DFT (PBEsol) gives orthorhombic Co5Si3 (space group Cmmm, No. 65) (keeping the Co5Ge3 lattice) an average nearest-neighbor distance of 2.383 angstrom and a mean distance between the Si site and its first-shell neighbors of 2.450 angstrom.

DFT (r2SCAN) gives hexagonal SrAu2 (space group P6/mmm, No. 191) (keeping the BaAu2 lattice) an average nearest-neighbor distance of 3.026 angstrom and an average distance from the Sr site to its 12 nearest neighbors of 3.496 angstrom.

DFT (PBEsol) gives rhombohedral Ag4Al (space group R-3m, No. 166) (keeping the Ag4Sn lattice) an average nearest-neighbor distance of 2.876 angstrom and an average distance from the Al site to its 12 nearest neighbors of 2.918 angstrom.

DFT (r2SCAN) predicts that tetragonal LaAgAuGa2 (space group P4/nmm, No. 129) (keeping the LaRhAuGa2 lattice) has an average nearest-neighbor distance of 2.686 angstrom and an average distance from the Ag site to its 5 nearest neighbors of 2.544 angstrom.